DFT results

Calculations on the Hf_Al-H_i associate in theta-aluminum oxide (charge -1, spin 1/2, on the Al site with 6 O at a mean 1.93 Å, about Cs symmetry, nucleus: H with 2 Al at 1.77 Å and 1 Hf at 1.96 Å, part of the defect, 1.96 Å from the atom with the most spin) with hybrid DFT (HSE06) yield an isotropic ¹H HFCC a_iso of -24.5 MHz, a ¹H anisotropic hyperfine constant b (A∥ = a + 2b) of 7.83 MHz, a N↑ − N↓ in the atom's Voronoi cell of 0.107 electrons, a net s-electron spin within the atom's projector augmented-wave sphere of -0.006 electrons and a p-orbital spin population in the atom's PAW sphere of 0.003 electrons.
Calculations on the gas-phase ligand exchange Cu(iPr-amd) + SiH2I2 → CuI + SiH2IN(C(CH3)(NCH(CH3)2))(CH(CH3)2) (iPr-amd: N,N'-diisopropylacetamidinate) with ωB97M-V//ωB97X-D3(BJ) (remark: not checked against measurements) yield a heat of reaction ΔH at 298 K of -110.4 kJ/mol, a Gibbs free energy of reaction at 100 °C and 1 bar of -102.6 kJ/mol, a Gibbs free energy of reaction at 200 °C and 1 bar of -100.5 kJ/mol, a Gibbs free energy of reaction at 300 °C and 1 bar of -98.4 kJ/mol and a Gibbs free energy of reaction at 400 °C and 1 bar of -96.3 kJ/mol.